[r2SCAN] Ca3Rh2 in R-3: mean Bader charge (Ca) = 1.24 e, mean Bader charge (Rh) = -1.87 e
[r2SCAN] UFe2Ge2 in I4/mmm: electrons per atom (filled shells, U 6d) = 2.8, band centre from the Fermi level (filled shells, U 6d) = -2.95 eV, electrons per atom (filled shells, U 5f) = 3.0, band centre from the Fermi level (filled shells, U 5f) = -0.51 eV, electrons per atom (filled shells, Fe 3d) = 6.7, band centre from the Fermi level (filled shells, Fe 3d) = -2.77 eV
[r2SCAN] Pd4CuInP in P4/mmm: bulk modulus = 163 GPa
[r2SCAN] Zr4AlSnN2 in P-6m2: volume = 16.8 Å³/atom